Calculated properties

We ran DFT-PBEsol on AgBC₄N₄ (space group P-43m) (uniaxial strain ∥ [001]: +0.8%) and found that its mean atomic volume is 18.4 Å3/atom.